Calculated properties

Crystal  Symmetry  Method  Result
tetragonal AgGa$_{2}$  P4/mmm, no. 123  r2SCAN  field gradient Vzz (Ag) -1.34 ×10²¹ V/m²; field gradient's asymmetry (Ag) 0.00; field gradient Vzz (Ga) -5.57 ×10²¹ V/m²; field gradient's asymmetry (Ga) 0.00; quadrupole coupling size (Ga) 23.0 MHz; highest NQR line (Ga) 11.5 MHz
RhPd2Zn3  P4/mmm  r2SCAN  permittivity at 633 nm (ε1) -5.9; permittivity at 633 nm (ε2) 17